Calculated properties

Calculations on AlN:Ca,Ge (12.5 and 12.5 cat%, respectively), layered hexagonal structure with the layers fixed flat (unstressed, disorder represented by a single Al₃₆Ca₆Ge₆N₄₈ quasirandom cell) with r²SCAN+rVV10 yield an ECN of N of 4.2 and an average length of bonds to N of 1.964 Å.
Calculations on a short-circuited Ag(001)/BaTiO₃(001)/Ag(001) capacitor with a tetragonal P4mm film (17 cation planes thick, ending in BaO, fcc Ag strained to fit the film, abrupt single-domain model, planes counted from the interface that the polarization points away from) with r²SCAN+rVV10 (remark: not checked against measurements) yield a DOS(EF) of cation plane 1 of 0.027 per eV per cation, a DOS(EF) of cation plane 2 of 0.0052 per eV per cation, a DOS(EF) of cation plane 3 of 0.00014 per eV per cation, a DOS(EF) of cation plane 4 of 0.00028 per eV per cation, a DOS(EF) of cation plane 5 of 3.6e-06 per eV per cation and a DOS(EF) of cation plane 6 of 2.7e-05 per eV per cation.
Calculations on Pd adatom on pristine freestanding monolayer h-BN (adatom at its adsorption site, supercell with 72 sheet atoms) with HSE06+rVV10 on r²SCAN+rVV10 geometries yield a highest occupied molecular orbital (HOMO) energy with respect to the vacuum on the atom's side of the sheet of -5.28 eV and a LUMO level, with the atom-side vacuum level as zero of -2.15 eV.
Calculations on the gas-phase ion-pair formation e⁻ + SnHCl3 → SnCl3⁺ + H⁻ + e⁻ with PBE0-D3(BJ)//ωB97X-D3(BJ) (remark: not checked against measurements) yield a 0 K thermochemical limit for the reaction of 10.91 eV.
With one-shot HSE06 on r²SCAN+rVV10 orbitals and geometries, we obtain for an isolated slab with 8 metal-atom layers built from bulk P21/c ZrO₂ in the (110) orientation (+1.5% in-plane biaxial strain, unpassivated) (remark: not checked against measurements) a specific surface energy (mean of both faces, relative to the equally strained crystal) of 1.33 J m⁻², an E − E_bulk(monoclinic P21/c, unstrained) of 427.0 meV per cation and a bulk energy difference ΔE (equally strained parent crystal minus unstrained monoclinic P21/c) of 13.9 meV per cation.
With r²SCAN+rVV10 with PBEsol's Born charges and ε∞, we obtain for perovskite BaTiO3 with 1 Y for Ti and 1 Nb for Ti in 8 formula units (lowest arrangement found, stress-free, space group Cm, pseudocubic axes a ≤ b ≤ c, single domain at 0 K and fixed strain) (remark: this method missed its lab check; seems to include a switch that may be irreversible; the cell is polar, so this may be a frozen ferroelectric's response) a b-axis large-signal dielectric constant κ for a ±1 MV/cm field swing of 97.8, a polarization change ΔP along b under a field of 1 MV/cm applied in the stiffer sense of 3.25 μC cm⁻², a dielectric energy density at 1 MV/cm applied in the less easily polarised sense of the b axis of 1.56 J/cm³, an induced polarization ΔP at E = 1 MV/cm in the more polarizable sense of b of 13.88 μC cm⁻² and an energy stored per unit volume in a 1 MV/cm field along the softer of the ±b directions of 6.15 J/cm³.
Calculations on an N vacancy near the interface of SiO₂ on Si₃N₄ (d = 6.2 Å from interface 2 into a-Si₃N₄, local coordination 3 × Si) with HISS (remark: one site in one model; the same calculation in HSE06 missed its lab check) yield an effective electron correlation energy, U_eff, of the defect in charge state -1 of 0.49 eV and an effective electron correlation energy, U_eff, of the defect in charge state -2 of 0.06 eV.
With HISS, we obtain for a B-vacancy complex in Si-I (spin state with total moment 1 μB for defect charge 0 and 2 μB for defect charge -1) (remark: the spin is unsure; the carrier changes its orbital on the way; from an extrapolated curve; such barriers missed their lab check, and real ones can be far lower) a classical barrier for electron capture at charge state 0 (configuration-coordinate diagram) of 0.04 eV and a classical hole-capture energy barrier from the crossing of the configuration-coordinate curves, initial charge -1 of 0.75 eV.
Calculations on a Cl atom (in ClH2Si; bonded to Si; accepting 3 H bonds from N) of the adsorbed product of the step N-H* + SiH2Cl2 → N-SiH2Cl* + HCl on (NH₂ + H)/AlN(10-10) (one Al-NH₂ bond per top Al, one N-H bond per top N) (θ = 1.08 nm⁻²) with r²SCAN ΔSCF on r²SCAN+rVV10 geometries (remark: not checked against measurements; the product may have lower forms) yield a chemical shift ΔEb of the chlorine 2p3/2 binding energy relative to chlorine bonded to silicon in SiH₂Cl₂ vapour of -4.76 eV, a Cl 2p3/2 CLS in the initial-state approximation, relative to Cl bonded to Si in isolated SiH₂Cl₂ molecules of -3.15 eV and a Cl 2p3/2 final-state shift (screening part only) vs. Si-bonded Cl in SiH₂Cl₂(g) of -1.61 eV.
Calculations on interstitial Li in α-GeTe (R3m) with DD-RSH-CAM yield a dNN(Li–Te) at q = +1 of 2.69 Å.
With hybrid DFT (HSE06), we obtain for a substitutional N impurity at the F site in α-CaF₂ a dNN(N–F) at q = +1 of 1.47 Å, a N dopant offset from the lattice site at q = +1 of 1.03 Å, a dNN(N–Ca) at q = -1 of 2.28 Å, a N dopant offset from the lattice site at q = -1 of 0.00 Å, a dNN(N–Ca) at q = -2 of 2.16 Å and a N dopant offset from the lattice site at q = -2 of 0.00 Å.
With r²SCAN+rVV10//rev-vdW-DF2, we obtain for the dissociation step *SiFCH₃ → *CH₃ + *SiF on the (111) facet of Ir (remark: the same calculation in rev-vdW-DF2 missed its lab check) a barrier height from the adsorbed reactant to the transition state of 0.29 eV.
With optB88-vdW//rev-vdW-DF2, we obtain for RuO(CH₂CHCH₂) on Ru(0001) (remark: the same calculation in rev-vdW-DF2 missed its lab check) a reaction energy to form it from solid ruthenium and gaseous CH₄, H₂O and H₂ of 2.65 eV.
With CCSD(T)//ωB97X-D3(BJ), we obtain for the gas-phase EI fragmentation pathway GeHF + e⁻ → GeF + H⁺ + 2e⁻ (remark: not checked against measurements) a 0 K thermochemical limit for the reaction of 16.44 eV.
Calculations on gaseous SnF2(NH2) (name: amidodifluorotin) with ωB97M-V without VV10//ωB97X-D3(BJ) (remark: not checked against measurements) yield an electronic contribution to the mean static polarizability of 7.73 Å^3.
Calculations on free-standing SnO₂ in the rutile structure (P42/mnm, (001) slab, thickness = 11 cation layers) (clean surface) with r²SCAN+rVV10 (remark: the same calculation in HSE06 missed its lab check; the k-mesh can miss a band edge) yield an ionization energy (IE) from the bulk VBM to the mean vacuum level of the two faces of 6.60 eV.
Calculations on anti-ThCr2Si2-type La₂BiO₂ (crystal structure from r2SCAN) with LAK yield a Sharvin conductance per unit area through the (001) plane of 0.00838 ×10¹⁵ S/m², a Sharvin conductance per unit area through the (100) plane of 0.282 ×10¹⁵ S/m², a Sharvin conductance per unit area through the (110) plane of 0.367 ×10¹⁵ S/m², a Sharvin conductance per unit area through the (101) plane of 0.271 ×10¹⁵ S/m² and a Sharvin conductance per unit area through the (111) plane of 0.359 ×10¹⁵ S/m².
With LAK on r²SCAN geometries, we obtain for a Zn atom (neighbours O at 1.94, 1.96, 1.99 and 2.11 Å; nearest metal Zn at 2.89 Å; 3.43 Å from the defect) at interstitial H (charge 0; as H on metal; nearest metals Zn at 1.7 Å, Zn at 1.7 Å, Ga at 2.9 Å, Zn at 3.0 Å and Zn at 3.1 Å) in Ga-Zn-O in the amorphous phase (Ga:Zn at. ratio 1:5) (remark: a learned potential made the glass; the structure isn't a minimum in HSE06; the isotropic part lacks core polarization; this form is never the stable one in HSE06) an isotropic part of the ⁶⁷Zn hyperfine interaction of -10.2 MHz, a zinc-67 principal hyperfine parameter A of smallest magnitude of -8.9 MHz, a principal ⁶⁷Zn hyperfine coupling constant of intermediate magnitude of -9.6 MHz and a largest-magnitude principal value of the ⁶⁷Zn hyperfine tensor of -12.0 MHz.
Calculations on the band of the Si-O stretch of OH bonded to Si (mixed with the motion of the slab's own bonds; symmetric Si-O stretch of OH bonded to Si; the lower in wavenumber of 2 such; one mode per cell) at the reacting site after the step O-H* + SiMe3Cl → O-SiMe3* + HCl on amorphous SiO₂ surface with 4.1 OH groups per nm² (A_cell = 1.5 nm²) with DFT (PBEsol) (remark: not checked against measurements; one small patch, and a learned potential made the glass; the product may have lower forms; rough, from few k-points) yield an in-plane IR intensity per cell (x + y) of 57 km/mol.
Calculations on a Cl atom (bonded to Al; one of 3 alike) of intact adsorbed AlCl3 on fluorinated MgO(111), with 13.1 bridging F per nm² (θ = 1.09 nm⁻²) with r²SCAN ΔSCF on r²SCAN+rVV10 geometries (remark: not checked against measurements) yield a chemical shift ΔEb of the chlorine 2p3/2 binding energy relative to chlorine bonded to aluminum in AlCl₃ vapour of -2.04 eV, a Cl 2p3/2 CLS in the initial-state approximation, relative to Cl bonded to Al in isolated AlCl₃ molecules of -1.29 eV and a Cl 2p3/2 final-state shift (screening part only) vs. Al-bonded Cl in AlCl₃(g) of -0.75 eV.
Calculations on gaseous ReO3 (name: rhenium trioxide) with ωB97M-V without VV10//ωB97X-D3(BJ) (remark: not checked against measurements) yield an electronic contribution to the mean static polarizability of 6.63 Å^3.
Calculations on a Cl atom (bonded to Zn, and to Zn of the surface) of intact adsorbed ZnCl2 on amorphous InGaZnO4 with 6.9 OH per nm² (coverage 0.86 per nm²) with r²SCAN ΔSCF on r²SCAN+rVV10 geometries (remark: not checked against measurements; one small patch, and a learned potential made the glass; the surface is metastable, as it has a lower form; a bond of the surface opens) yield a chemical shift ΔEb of the chlorine 2p3/2 binding energy relative to chlorine bonded to zinc in ZnCl₂ vapour of -2.13 eV, a Cl 2p3/2 CLS in the initial-state approximation, relative to Cl bonded to Zn in isolated ZnCl₂ molecules of -0.61 eV and a Cl 2p3/2 final-state shift (screening part only) vs. Zn-bonded Cl in ZnCl₂(g) of -1.52 eV.
With PBE0-D3(BJ)//ωB97X-D3(BJ), we obtain for gaseous TiH3⁺ (triplet, rearranged, cation of: titanium trihydride) (remark: the singlet is spin-contaminated, so the true gap is probably about twice this) a relative electronic energy of the singlet (triplet = 0) of 0.49 eV.
With B2GP-PLYP-D3(BJ)//ωB97X-D3(BJ), we obtain for the electron-induced dipolar dissociation of gaseous PtCl(CO)₂ into Cl⁻ and Pt(CO)₂⁺ (remark: not checked against measurements) a 0 K thermochemical limit for the reaction of 7.59 eV.
Calculations on the transition state in the aqueous cleavage of the Si-Si bond of SiH2(OH)-SiH2BH3⁻ (a cluster model of boron-doped silicon) by water (3 further explicit waters, in pure water, direct path with no adduct; at this point: Si-O forms, Si-Si breaks and 4 H transfers) with B3LYP-D4/C-PCM yield a length of the Si–Si bond to the leaving group of 3.066 Å, an imaginary frequency (absolute value) of 230 cm^-1, a Si-O distance (forming bond) of 1.688 Å and a ∠(incoming group···central atom–leaving group) of 80 degrees.
With DFT (LDA), we obtain for rutile-phase TiO₂ with 4 substitutional Zr on the Ti sublattice per 8-formula-unit supercell (single SQS, relaxed to zero stress, space group Cm, ideal rutile axes a ≤ b, single domain, 0 K, constant strain) (remark: the same calculation in r2SCAN+rVV10 missed its lab check; the cell is polar, so this may be a frozen ferroelectric's response; undoped rutile TiO2 comes out much too soft) a mean static relative permittivity of 139, a static relative permittivity along the a axis of 151, a static dielectric tensor component εbb of 151 and a c-axis static dielectric constant of 115.
Calculations on the reactant-side complex along the gas-phase abstraction path from CoCl₂ + CH₃ to CoCl + CH₃Cl (spin triplet) with PBE0-D3(BJ)//ωB97X-D3(BJ) (remark: not checked against measurements; spin-contaminated) yield a relative enthalpy at 298 K (vs. separated reactants) of -102.9 kJ/mol.
With r²SCAN + T-matrix and Boltzmann transport, we obtain for a substitutional Mo impurity at the C site in 4H-SiC (4H structure, Mo relaxed to an interstitial-like position next to the vacant hexagonal carbon site, defect charge +2, 1×10²⁰ defects per cm³, excluding scattering by free carriers) (remark: this method missed its lab check on dopants that give free carriers) a mean phonon-defect scattering rate at 2 THz (mass perturbation only) of 0.78 ns⁻¹, a mean phonon-defect scattering rate at 3 THz (mass perturbation only) of 5.5 ns⁻¹, a mean phonon-defect scattering rate at 4 THz (mass perturbation only) of 31 ns⁻¹, a mean phonon-defect scattering rate at 6 THz (mass perturbation only) of 360 ns⁻¹, a mean phonon-defect scattering rate at 8 THz (mass perturbation only) of 93 ns⁻¹ and a mean phonon-defect scattering rate at 12 THz (mass perturbation only) of 71 ns⁻¹.
Calculations on the gas-phase dissociative electron attachment e⁻ + FNO2 → FNO⁻ (much stretched) + O with CCSD(T)//ωB97X-D3(BJ) (remark: not checked against measurements) yield a 0 K thermochemical limit for the reaction of 1.55 eV.
With DFT (PBEsol), we obtain for polar orthorhombic ZrO₂ (space group Pca2_1) with 12.5% of the cations replaced by In and 12.5% by Ta (unstressed, disorder represented by a single Zr₂₄In₄Ta₄O₆₄ quasirandom cell) (remark: not checked against measurements) a K_VRH of 188 GPa and a shear modulus (Voigt–Reuss–Hill average) of 96 GPa.
Calculations on the intermediate in the aqueous oxidation of the Si-H bond of SiH(GeH3)F-H (a cluster model of SiGe) by HO2⁻ (3 further explicit waters, etchant at 1 mol/L, multistep oxidation; at this point: adduct) with ωB97M-V/SMD//B3LYP-D4 yield a WBI(Si–H_leaving) of 0.89, an IAO-derived charge of the silicon center of 0.98 e, a q_IAO(leaving H) of -0.21 e and a Wiberg bond index of the newly formed Si–O bond of 0.47.
With PBE0-D3(BJ)//ωB97X-D3(BJ), we obtain for gaseous WCl3⁺ (triplet, cation of: tungsten trichloride) (remark: the singlet is spin-contaminated, so the true gap may differ much; a ground state's spin is unsure) a relative electronic energy of the singlet (triplet = 0) of 0.13 eV.